Calculated properties

At the DFT (r2SCAN) level, an O atom (bonded to 2 In and 2 Zn at 1.96 to 2.20 Å) in amorphous InGaZnO4 (cooled at 270 K/ps) (defect-free, quenched sample 6) (remark: such values missed their lab check; a learned potential made the glass) shows a ¹⁷O quadrupolar coupling constant C_Q of 3.43 MHz and an EFG tensor asymmetry of 0.75.